BaIrSbO6(11-20) surface in #149, film thickness 10.6 Å by BLYP -> EA 4.76 eV
columbite TiO2(1 1 0) surface, film thickness 10.5 Å by vdW-DF-C09 -> EA 4.50 eV; vs experimental value: TiO2 (phase not stated): electron affinity = 4.8 eV (single crystal, (110) face, derived from measured work function minus bulk Fermi level depth, UPS and conductivity)
Cs4KH5, (11-20) film, about 9 Å thick (on the ordered crystal's own axes), with Tl for the outermost Cs by PBEsol+D3(BJ) -> EA 1.91 eV
Na2TlPO4 in I-42m, (100) surface, 5.6 Å film by HISS+SOC -> EA 2.14 eV
BaZrF6 in Cmme, (110) surface, 15.8 Å film by BEEF-vdW -> EA 2.26 eV
Ca3Al2Ge4 in C2/m, (110) surface, 3.8 Å film by r2SCAN -> EA 3.09 eV
SrMn2F6(0 1 0) surface in #12, film thickness 8.1 Å by r2SCAN+rVV10 (remark: not the ground state) -> EA 2.15 eV
PbGeI4 in #12, 2D form, 2 layers thick by LDA -> EA 4.26 eV
BPSe4(1 0 0) surface in #82, film thickness 8.4 Å by r2SCAN+rVV10 -> EA 5.35 eV
Li2TlAsS4(1 0 0) surface in #121, film thickness 6.6 Å by r2SCAN+SOC -> EA 3.91 eV
BaMgF4, film, in (010) orientation,, thickness ≈ 7 Å, Cl substituted for the outermost F by LDA -> EA 3.42 eV
Na3NbSe4 in I-43m, (001) surface, 11.0 Å film by r2SCAN -> EA 4.35 eV
MgCd2Zn2Se5(11-20) surface in #160, film thickness 8.3 Å by r2SCAN -> EA 3.87 eV
Cd3Zn2Se2Te3(11-20) surface in #160, film thickness 8.7 Å by r2SCAN -> EA 3.82 eV
Rb2SrSn2Se4 in C2/m, (010) surface, 6.3 Å film by r2SCAN -> EA 2.60 eV
CaBiS2Br in C2/m, (010) surface, 6.0 Å film by HSE12 -> EA 3.57 eV
BiSb3Te6(0 1 0) surface in #11, film thickness 4.3 Å by HSE06 -> EA 3.85 eV
tetragonal KBH4(1 0 0) surface, film thickness 11.6 Å by LAK -> EA 0.80 eV
CrSbS3(0 0 1) surface in #62, film thickness 6.3 Å by r2SCAN+rVV10 -> EA 3.97 eV
K2MgGeSe4, film, in (100) orientation,, ≈12-Å-thick layer, indices in the ordered crystal's lattice basis by HSE06 -> EA 3.34 eV
Sn2GeSe3 in P3m1, (11-20) surface, 4.1 Å film by HISS -> EA 3.61 eV
Ga2TeS in #186, 2D form, 1-layer by LDA (remark: doubtful) -> EA 4.03 eV
In3Ga3SSe5, Zn_Ga (next to 1 In, 2 S and 1 Se) in a sheet, 1-in-9 replacement by HSE06 (remark: doubtful) -> EA 5.35 eV
Sc2Se3, Y_Sc in a sheet, 1-in-14 replacement by PBEsol -> EA 4.93 eV
La2Si2O7(1 1 0) surface in #12, film thickness 17.0 Å by HSE06 -> EA 1.08 eV
BeHgZn3Te5(1 0 0) surface in #44, film thickness 4.3 Å by r2SCAN -> EA 3.18 eV
Ac2SiBr2 in P-3m1, sheet, 3 layers by rev-vdW-DF2 -> EA 4.37 eV
Cs2SeF4Cl2 in I4/m, (101) surface, 17.4 Å film by HISS+SOC -> EA 2.72 eV
InSnI3(0 0 1) surface in #12, film thickness 11.6 Å by PBEsol -> EA 3.71 eV
KBiSe2 in R3m, (11-20) surface, 8.4 Å film by PBEsol -> EA 2.81 eV
Ga4BAs3Sb2(11-20) surface in #160, film thickness 6.0 Å by HSE06 -> EA 4.69 eV
Mg2ZnO3, (001) film, about 13 Å thick ({100} on the underlying cubic axes), with Cd for the outermost Zn by PBEsol -> EA 2.76 eV